Simulation summary

α-cristobalite SiO2(101) surface with 4.9 single silanol groups per nm², band of the torsion of OH bonded to Si (one mode per cell) at the reacting site before the step Hf-O-H* + GaMe3 → Hf-O-GaMe2* + CH4 (earlier: HfCl4 binds at O-H and loses Cl as HCl, then H2O replaces the grafted group's Cl with OH, releasing HCl (three times)), 1.6 nm² cell
functional: DFT-PBEsol
remark: not checked against measurements
infrared intensity I_⊥ (per cell, field perpendicular to the surface plane): 4.4 km/mol

Si(100)-(2×1), with one H on each dimer atom, band of the symmetric C-H stretch of CH3 bonded to C (mixed with the antisymmetric C-H stretch of CH3 bonded to O; 2 modes per cell) at the reacting site after the step Si-H* + Hf(MeCp)2Me(OMe) → Si-Hf(MeCp)2(OMe)* + CH4, 1.2 nm² cell
functional: DFT-PBEsol
remark: not checked against measurements; the product may have lower forms; rough, from few k-points
IR intensity per cell summed over both in-plane directions: 24 km/mol